Computed values

an SnS-type monolayer of SnGeSSe (Ge and S above, Sn and Se below), in a form with no polar shift, on the polar form's lattice | HSE06 on r²SCAN+rVV10 geometries (remark: not checked against measurements) | relative energy E_rel with the polar configuration as reference 586.55 meV per 4-atom cell